First-principles data

Formula & Case & Theory & Remark & Result \\
\hline
pyridine adsorbed on bare amorphous Al2O3 & associative (non-dissociative) adsorption at 0.90 nm⁻² & rev-vdW-DF2//r²SCAN+rVV10 & not checked against measurements; one small patch, and a learned potential made the glass; a bond of the surface opens & ΔE_ads (negative means binding) -1.64 eV \\
SiH₂I₂* → SiH₂I* + I* elementary reaction on Si-terminated CoSi₂ ((111) facet) with an I precoverage of 6.3 per nm² & cell cross-section 1.12 nm^2 & harmonic transition-state theory on RPBE//rev-vdW-DF2 & the layer has a lower arrangement that the search missed; a lower path may have been missed & log10 of the probability of reaction per impinging gas molecule at 300 °C, provided the layer does not block it -25.3 \\